First-principles data

1. hexagonal gallium mononitride, hydrogen interstitial defect (Hᵢ): r2SCAN, against HSE06's band edges E_C − E_D 0.51 eV, energy separation between the deepest defect level and the nearest band edge 0.51 eV, acceptor CTL w.r.t. VBM 2.68 eV, H⁺ interstitial formation energy at the valence band edge 0.31 eV
2. rhombohedral boron monosulfide [#166], hydrogen interstitial defect (Hᵢ): r2SCAN+rVV10, against HSE06's band edges (remark: relaxed again to a c axis 15% shorter than its try's) E_C − E_D 1.40 eV, acceptor CTL w.r.t. VBM 1.64 eV, energy separation between the deepest defect level and the nearest band edge 1.40 eV, H⁺ interstitial formation energy at the valence band edge 1.44 eV
3. Sr2SnO4 [Cmce], Mn on Sn's site: r2SCAN, against HSE06's band edges E_C − E_D 3.82 eV, depth of the deepest manganese defect level 1.37 eV, acceptor CTL w.r.t. VBM 3.24 eV
4. double perovskite Ca₂AlNbO₆, cobalt interstitial defect (Coᵢ): r2SCAN, against HSE06's band edges E_C − E_D 1.22 eV, acceptor CTL w.r.t. VBM 4.07 eV, energy separation between the deepest defect level and the nearest band edge 2.11 eV
5. monoclinic Ag₂CdSiSeS₃ [#8], hydrogen interstitial defect (Hᵢ): r2SCAN, against HSE06's band edges E_C − E_D 0.54 eV, energy separation between the deepest defect level and the nearest band edge 0.54 eV, acceptor CTL w.r.t. VBM 1.32 eV, H⁺ interstitial formation energy at the valence band edge 0.50 eV
6. tetragonal K₂SeCl₄ [#139], sulfur-on-chlorine substitution (S_Cl): r2SCAN+rVV10, against HSE06's band edges E_C − E_D 3.13 eV
7. monoclinic YTiNbO₆ [#14], chlorine interstitial defect (Clᵢ): r2SCAN, against HSE06's band edges E_C − E_D 2.55 eV, acceptor CTL w.r.t. VBM 2.40 eV, energy separation between the deepest defect level and the nearest band edge 2.40 eV
8. monoclinic Ca₂WO₅ [#14], fluorine interstitial defect (Fᵢ): r2SCAN, against HSE06's band edges E_C − E_D 2.56 eV, energy separation between the deepest defect level and the nearest band edge 1.66 eV, acceptor CTL w.r.t. VBM 1.66 eV
9. Cu2SiSeS2 [Cmc21], interstitial H: r2SCAN, against HSE06's band edges E_C − E_D 1.41 eV, acceptor CTL w.r.t. VBM 0.81 eV, energy separation between the deepest defect level and the nearest band edge 0.81 eV, H⁺ interstitial formation energy at the valence band edge 0.97 eV
10. ErBO3 [R-3c], interstitial H: r2SCAN, against HSE06's band edges (remark: 4f levels left out) E_C − E_D 3.18 eV, acceptor CTL w.r.t. VBM 3.88 eV, energy separation between the deepest defect level and the nearest band edge 3.18 eV, formation energy of H_i⁺ at the VBM relative to H₂ gas -1.76 eV
11. hexagonal Ca₃AlP₃ [#176], titanium-on-aluminum substitution (Ti_Al): r2SCAN, against HSE06's band edges E_C − E_D 1.39 eV, energy separation between the deepest defect level and the nearest band edge 0.60 eV
12. ScTiRh2SbTe [P-4m2], interstitial H: r2SCAN, against HSE06's band edges E_C − E_D 0.47 eV, acceptor CTL w.r.t. VBM 0.79 eV, energy separation between the deepest defect level and the nearest band edge 0.47 eV, formation energy of H_i⁺ at the VBM relative to H₂ gas 1.11 eV
13. tetragonal LaTmO₂Te [#107], hydrogen interstitial defect (Hᵢ): r2SCAN, against HSE06's band edges (remark: 4f levels left out) E_C − E_D 1.39 eV, acceptor CTL w.r.t. VBM 0.76 eV, energy separation between the deepest defect level and the nearest band edge 0.76 eV
14. Cs2GaAlTi2O8 [P21], interstitial H: r2SCAN, against HSE06's band edges E_C − E_D 1.91 eV, acceptor CTL w.r.t. VBM 4.18 eV, energy separation between the deepest defect level and the nearest band edge 1.91 eV, formation energy of H_i⁺ at the VBM relative to H₂ gas -2.31 eV
15. orthorhombic InAlO₃ [#62], oxygen vacancy (V_O): r2SCAN+rVV10, against HSE06's band edges E_C − E_D 1.31 eV, energy separation between the deepest defect level and the nearest band edge 1.61 eV, defect luminescence band maximum 1.60 eV, classical energy barrier to non-radiative capture at the defect 0.54 eV
16. chalcopyrite-type zinc silicon diphosphide, hydrogen interstitial defect (Hᵢ): r2SCAN, against HSE06's band edges E_C − E_D 0.63 eV, acceptor CTL w.r.t. VBM 1.36 eV, energy separation between the deepest defect level and the nearest band edge 0.63 eV, H⁺ interstitial formation energy at the valence band edge 0.74 eV
17. cubic NiB₃₂As₃₂ [#215], hydrogen interstitial defect (Hᵢ): r2SCAN, against HSE06's band edges E_C − E_D 1.28 eV, acceptor CTL w.r.t. VBM 1.24 eV, energy separation between the deepest defect level and the nearest band edge 0.49 eV, H⁺ interstitial formation energy at the valence band edge 1.68 eV
18. triclinic Be₄Si₄SbAs₇ [#1], hydrogen interstitial defect (Hᵢ): r2SCAN, against HSE06's band edges E_C − E_D 0.88 eV, acceptor CTL w.r.t. VBM 0.41 eV, energy separation between the deepest defect level and the nearest band edge 0.41 eV, H⁺ interstitial formation energy at the valence band edge 1.54 eV
19. CuAu-ordered GaAlN₂, fluorine-on-nitrogen substitution (F_N): r2SCAN, against HSE06's band edges E_C − E_D 1.48 eV, depth of the deepest fluorine defect level 1.48 eV
20. Sn2TeS [P21/m], interstitial H: r2SCAN+rVV10, against HSE06's band edges E_C − E_D 0.47 eV, acceptor CTL w.r.t. VBM 0.33 eV, energy separation between the deepest defect level and the nearest band edge 0.33 eV, H⁺ interstitial formation energy at the valence band edge 1.32 eV
21. kyawthuite (bismuth antimonate), chlorine interstitial defect (Clᵢ): r2SCAN, against HSE06's band edges E_C − E_D 1.81 eV, acceptor CTL w.r.t. VBM 2.48 eV, energy separation between the deepest defect level and the nearest band edge 1.81 eV
22. orthorhombic HgBe₂Te₃ [#44], hydrogen interstitial defect (Hᵢ): r2SCAN+rVV10, against HSE06's band edges E_C − E_D 1.30 eV, acceptor CTL w.r.t. VBM 0.61 eV, energy separation between the deepest defect level and the nearest band edge 0.61 eV, H⁺ interstitial formation energy at the valence band edge 1.31 eV
23. orthorhombic LiGaZrSn₂Ta₂O₁₃ [#20], hydrogen interstitial defect (Hᵢ): r2SCAN, against HSE06's band edges E_C − E_D 0.67 eV, energy separation between the deepest defect level and the nearest band edge 0.67 eV, acceptor CTL w.r.t. VBM 4.14 eV, formation energy of H_i⁺ at the VBM relative to H₂ gas -2.55 eV
24. triclinic BiAsO₃ [#2], germanium-on-arsenic substitution (Ge_As): r2SCAN, against HSE06's band edges E_C − E_D 1.28 eV, acceptor CTL w.r.t. VBM 2.24 eV, energy separation between the deepest defect level and the nearest band edge 1.28 eV
25. rhombohedral KYS₂ [#166], phosphorus-on-sulfur substitution (P_S): r2SCAN+rVV10, against HSE06's band edges E_C − E_D 2.50 eV, dopant acceptor ionisation energy from the valence-band edge 1.34 eV, energy separation between the deepest defect level and the nearest band edge 1.34 eV
26. ZnI2 [P-3m1], Te on I's site: r2SCAN+rVV10, against HSE06's band edges E_C − E_D 1.69 eV, dopant acceptor ionisation energy from the valence-band edge 1.18 eV, energy separation between the deepest defect level and the nearest band edge 1.18 eV
27. AuAlTe2 [I-42d], interstitial H: r2SCAN+rVV10, against HSE06's band edges E_C − E_D 0.77 eV, acceptor CTL w.r.t. VBM 0.41 eV, energy separation between the deepest defect level and the nearest band edge 0.41 eV, H⁺ interstitial formation energy at the valence band edge 1.26 eV
28. GeS2 [I-42d], Mn on Ge's site: r2SCAN, against HSE06's band edges E_C − E_D 2.95 eV, depth of the deepest manganese defect level 1.41 eV, acceptor CTL w.r.t. VBM 1.41 eV
29. rhombohedral Ba₃Si₂Te₆ [#167], hydrogen interstitial defect (Hᵢ): r2SCAN, against HSE06's band edges E_C − E_D 1.18 eV, acceptor CTL w.r.t. VBM 1.20 eV, energy separation between the deepest defect level and the nearest band edge 1.18 eV, H⁺ interstitial formation energy at the valence band edge 0.52 eV
30. monoclinic NbTeSeI₂ [#12], hydrogen interstitial defect (Hᵢ): r2SCAN+rVV10, against HSE06's band edges E_C − E_D 0.90 eV, acceptor CTL w.r.t. VBM 0.66 eV, energy separation between the deepest defect level and the nearest band edge 0.59 eV, formation energy of H_i⁺ at the VBM relative to H₂ gas 1.30 eV
31. monoclinic RbCuU₂V₂O₁₂ [#14], nitrogen-on-oxygen substitution (N_O): r2SCAN, against HSE06's band edges E_C − E_D 1.99 eV, dopant acceptor ionisation energy from the valence-band edge 0.92 eV, energy separation between the deepest defect level and the nearest band edge 0.92 eV
32. α-Sr3(PO4)2 [R-3m], interstitial Au: r2SCAN, against HSE06's band edges E_C − E_D 2.93 eV, acceptor CTL w.r.t. VBM 4.51 eV, energy separation between the deepest defect level and the nearest band edge 2.93 eV